DFT results

## Mg2P2Se6 (P-31c)
r2SCAN with the gap of HSE06, with independent particles results
highest principal refractive index n_max (λ → ∞): 2.68
oscillator energy in the single-oscillator model of refractive index dispersion: 5.7 eV